Calculated properties

Formula  Case  Functional  Remark  Energy relative to the polar o-phase (Pca2_1) [meV per formula unit]
Er-doped monoclinic Hf<sub>0.5</sub>Zr<sub>0.5</sub>O<sub>2</sub> (P21/c) with Er on 18.8% of cation sites and charge-compensating vacancies on 4.69% of O sites  zero stress, one Hf<sub>13</sub>Zr<sub>13</sub>Er<sub>6</sub>O<sub>61</sub> special quasirandom structure (SQS)  HSE06 on r2SCAN+rVV10 geometries  not checked against measurements; the polar phase is strongly distorted; a more distorted form of the stress-free polar phase is lower  -38.2
monoclinic (P21/c) Hf0.75Zr0.25O2  stress-free, one quasi-random Hf24Zr8O64 cell  r2SCAN+rVV10  not checked against measurements  -41.5
tetragonal (P42/nmc) HfO2 with La on 6.25% of the cation sites and compensating vacancies on 1.56% of the O sites, with the dopants filling adjacent cation planes in turn, normal to the polar phase's c axis  stress-free, Hf30La2O63 cell  HSE06 on r2SCAN+rVV10 geometries  the same calculation in r2SCAN+rVV10 missed its lab check; the tetragonal cell is distorted, and is tetragonal only on average  4.5
Pb-doped monoclinic Hf<sub>0.5</sub>Zr<sub>0.5</sub>O<sub>2</sub> (P21/c) with Pb on 3.12% of cation sites and charge-compensating vacancies on 1.56% of O sites  zero stress, one Zr<sub>16</sub>Hf<sub>15</sub>PbO<sub>63</sub> special quasirandom structure (SQS)  r2SCAN+rVV10  not checked against measurements  -24.0
non-polar orthorhombic (Pbcn) HfO2 with Gd on 6.25% of the cation sites and compensating vacancies on 1.56% of the O sites  stress-free, one quasi-random Hf30Gd2O63 cell  HSE06 on r2SCAN+rVV10 geometries  not checked against measurements  29.5
antipolar orthorhombic ZrO<sub>2</sub> (space group Pbca) in which lanthanum and germanium substitute for 6.25% and 3.12% of the cations, respectively, and 1.56% of the oxygen sites are left empty to compensate  zero stress, one Zr<sub>29</sub>La<sub>2</sub>GeO<sub>63</sub> special quasirandom structure (SQS)  r2SCAN+rVV10  not checked against measurements  -9.9
antipolar orthorhombic (Pbca) HfO2 with Ti on 6.25% of the cation sites  stress-free, one quasi-random Hf30Ti2O64 cell  PBEsol  not checked against measurements  -14.5
charge-compensated Ga-doped tetragonal Hf<sub>0.5</sub>Zr<sub>0.5</sub>O<sub>2</sub> (P42/nmc) with Ga on 6.25% of cation sites and vacancies on 1.56% of O sites  zero stress, one Hf<sub>15</sub>Zr<sub>15</sub>Ga<sub>2</sub>O<sub>63</sub> special quasirandom structure (SQS)  LDA  the same calculation in r2SCAN+rVV10 missed its lab check  0.4
charge-compensated Bi-doped tetragonal HfO<sub>2</sub> (P42/nmc) with Bi on 12.5% of cation sites and vacancies on 3.12% of O sites  zero stress, one Hf<sub>28</sub>Bi<sub>4</sub>O<sub>62</sub> special quasirandom structure (SQS)  LDA  the same calculation in r2SCAN+rVV10 missed its lab check; the tetragonal cell is distorted, and is tetragonal only on average  -13.1
Pb-doped antipolar orthorhombic Pbca HfO<sub>2</sub> with 3.12% Pb on the cation sites and 1.56% charge-compensating O vacancies on the O sites  zero stress, one Hf<sub>31</sub>PbO<sub>63</sub> special quasirandom structure (SQS)  r2SCAN  not checked against measurements  -12.1
antipolar orthorhombic (Pbca) ZrO2 with Sr on 6.25% of the cation sites and compensating vacancies on 3.12% of the O sites, with the dopants filling adjacent cation planes in turn, normal to the polar phase's c axis  supercell of Zr<sub>30</sub>Sr<sub>2</sub>O<sub>62</sub>, σ<sub>ij</sub> = 0 for all components  HSE06 on r2SCAN+rVV10 geometries  not checked against measurements  -0.9
nonpolar Pbcn HfO<sub>2</sub> with cation-site fractions of 12.5% V and 3.12% compensating vacancies  zero stress, one Hf<sub>27</sub>V<sub>4</sub>O<sub>64</sub> special quasirandom structure (SQS)  r2SCAN+rVV10  not checked against measurements  12.7
tetragonal (P42/nmc) ZrO2 with Be on 6.25% of the cation sites and compensating vacancies on 3.12% of the O sites  stress-free, one quasi-random Zr30Be2O62 cell  r2SCAN+rVV10  this method missed its lab check  -39.6
charge-compensated Fe-doped tetragonal ZrO<sub>2</sub> (P42/nmc) with Fe on 18.8% of cation sites and vacancies on 4.69% of O sites  zero stress, one Zr<sub>26</sub>Fe<sub>6</sub>O<sub>61</sub> special quasirandom structure (SQS)  PBEsol  the same calculation in r2SCAN+rVV10 missed its lab check; the tetragonal cell is distorted, and is tetragonal only on average; an electronic state is unsure  -35.5
(La,Ta)-codoped HfO<sub>2</sub> in the non-polar Pbcn phase, with La on 12.5% and Ta on 12.5% of cation sites  zero stress, one Hf<sub>24</sub>La<sub>4</sub>Ta<sub>4</sub>O<sub>64</sub> special quasirandom structure (SQS)  PBEsol  not checked against measurements; the polar phase is strongly distorted  4.9
antipolar o-HfO<sub>2</sub> (Pbca) with 3.12% anion-site N doping compensated by V_O on 1.56% of O sites  supercell of Hf<sub>32</sub>O<sub>61</sub>N<sub>2</sub>, σ<sub>ij</sub> = 0 for all components  r2SCAN  not checked against measurements  -13.0
Ca:ZrO<sub>2</sub>, monoclinic P21/c, with Ca on 3.12% of cation sites, compensating V_O on 1.56% and uncompensated V_O on 1.56% of O sites  zero stress, one Zr<sub>31</sub>CaO<sub>62</sub> special quasirandom structure (SQS)  HSE06 on r2SCAN+rVV10 geometries  not checked against measurements  -49.9
antipolar orthorhombic (Pbca) Hf0.5Zr0.5O2 with Sb on 18.8% of the cation sites and compensating vacancies on 4.69% of the O sites  stress-free, one quasi-random Hf13Zr13Sb6O61 cell  LDA  not checked against measurements; the antipolar phase is strongly distorted  7.8
antipolar orthorhombic (Pbca) HfO2 with Al on 12.5% of the cation sites, Ce on 6.25% of the cation sites and compensating vacancies on 3.12% of the O sites  stress-free, one quasi-random Hf26Al4Ce2O62 cell  PBEsol  not checked against measurements  -9.7
monoclinic (P21/c) HfO2 with Ce on 12.5% of the cation sites, with the dopants filling adjacent cation planes in turn, normal to the polar phase's c axis  stress-free, Hf28Ce4O64 cell  r2SCAN+rVV10  not checked against measurements  -13.7
charge-compensated Co-doped tetragonal ZrO<sub>2</sub> (P42/nmc) with Co on 3.12% of cation sites and vacancies on 1.56% of O sites  zero stress, one Zr<sub>31</sub>CoO<sub>63</sub> special quasirandom structure (SQS)  LDA  the same calculation in r2SCAN+rVV10 missed its lab check  -1.3
Sr-doped antipolar orthorhombic Pbca HfO<sub>2</sub> with 3.12% Sr on the cation sites and 1.56% charge-compensating O vacancies on the O sites  zero stress, one Hf<sub>31</sub>SrO<sub>63</sub> special quasirandom structure (SQS)  PBEsol  not checked against measurements  -16.0
tetragonal (P42/nmc) HfO<sub>2</sub> co-doped with 6.25 at.% La and 3.12 at.% W (cation basis)  zero stress, one Hf<sub>29</sub>La<sub>2</sub>WO<sub>64</sub> special quasirandom structure (SQS)  r2SCAN+rVV10  this method missed its lab check; the tetragonal cell is distorted, and is tetragonal only on average  38.0
tetragonal (P42/nmc) Hf<sub>0.5</sub>Zr<sub>0.5</sub>O<sub>2</sub> co-doped with 12.5 at.% La and 12.5 at.% Nb (cation basis)  zero stress, one Hf<sub>12</sub>Zr<sub>12</sub>La<sub>4</sub>Nb<sub>4</sub>O<sub>64</sub> special quasirandom structure (SQS)  PBEsol  the same calculation in r2SCAN+rVV10 missed its lab check  -35.8
(Lu,Ta)-codoped HfO<sub>2</sub> in the non-polar Pbcn phase, with Lu on 3.12% and Ta on 3.12% of cation sites  zero stress, one Hf<sub>30</sub>LuTaO<sub>64</sub> special quasirandom structure (SQS)  LDA  not checked against measurements  119.5
lanthanum and gallium co-doped monoclinic Hf<sub>0.5</sub>Zr<sub>0.5</sub>O<sub>2</sub> (P21/c) on 3.12% and 3.12% of cation sites respectively, with 1.56% of O sites vacant for charge compensation  zero stress, one Hf<sub>15</sub>Zr<sub>15</sub>LaGaO<sub>63</sub> special quasirandom structure (SQS)  PBEsol  not checked against measurements  -36.1
yttrium and silicon co-doped monoclinic HfO<sub>2</sub> (P21/c) on 12.5% and 6.25% of cation sites respectively, with 3.12% of O sites vacant for charge compensation  zero stress, one Hf<sub>26</sub>Y<sub>4</sub>Si<sub>2</sub>O<sub>62</sub> special quasirandom structure (SQS)  HSE06 on r2SCAN+rVV10 geometries  not checked against measurements; the polar phase is strongly distorted  -30.2
gadolinium and silicon co-doped monoclinic Hf<sub>0.5</sub>Zr<sub>0.5</sub>O<sub>2</sub> (P21/c) on 12.5% and 6.25% of cation sites respectively, with 3.12% of O sites vacant for charge compensation  zero stress, one Hf<sub>13</sub>Zr<sub>13</sub>Gd<sub>4</sub>Si<sub>2</sub>O<sub>62</sub> special quasirandom structure (SQS)  r2SCAN+rVV10  not checked against measurements; a more distorted form of the stress-free polar phase is lower  1.7
Gd,Ga-codoped t-Hf<sub>0.5</sub>Zr<sub>0.5</sub>O<sub>2</sub> (P42/nmc) with 3.12% Gd and 3.12% Ga on the cation sublattice and 1.56% of O sites vacant for charge compensation  zero stress, one Hf<sub>15</sub>Zr<sub>15</sub>GdGaO<sub>63</sub> special quasirandom structure (SQS)  r2SCAN  the same calculation in r2SCAN+rVV10 missed its lab check  14.8
antipolar orthorhombic HfO<sub>2</sub> (space group Pbca) in which lanthanum and aluminum substitute for 3.12% and 3.12% of the cations, respectively, and 1.56% of the oxygen sites are left empty to compensate  zero stress, one Hf<sub>30</sub>LaAlO<sub>63</sub> special quasirandom structure (SQS)  LDA  not checked against measurements  -21.3
non-polar orthorhombic (Pbcn) Hf0.5Zr0.5O2 with Gd on 6.25% of the cation sites and F on 3.12% of the anion sites  stress-free, one quasi-random Hf15Zr15Gd2O62F2 cell  PBEsol  not checked against measurements  90.4
HfO<sub>2</sub>:Ta,N (Pbcn, Ta cation fraction 3.12%, N anion fraction 1.56%)  zero stress, one Hf<sub>31</sub>TaO<sub>63</sub>N special quasirandom structure (SQS)  LDA  not checked against measurements  119.0